DFT results

Task: estimate the RPBE at r2SCAN's lattice result for the Va_B-C_B complex in c-BN (q = +1, point group Cs).
Answer: ⟨d(C–N)⟩ over 3 N neighbors of the defect C 1.493 Å